First-principles data

Compound & Symmetry & Method & Result \\
\hline
L12 Pt$_{3}$In & Pm-3m & revPBE & density of states within about 0.2 eV of the Fermi level 0.767 states/eV per atom; mean Fermi velocity 3.899 10⁵ m/s \\
PbGeSTe & R3m & PET-OMat-S (machine-learned potential) & elastic constant C44 16.70 GPa; Poisson's ratio (Hill average) 0.271; longitudinal speed of sound in a polycrystal 2.824 km/s; transverse speed of sound in a polycrystal 1.583 km/s; elastic Debye temperature 172.4 K \\